DFT results

Task: estimate the HISS result for Zn-for-Si substitution near the interface of a-SiO2 capping a-InGaZnO4 (model 2) (5.7 Å into the amorphous SiO2 from interface 2, at a site bonded to 4 O) (remark: one site in one model; the same calculation in HSE06 missed its lab check).
Answer: thermodynamic charge-state transition energy (-1/-2) measured from the valence band top of amorphous InGaZnO4 2.39 eV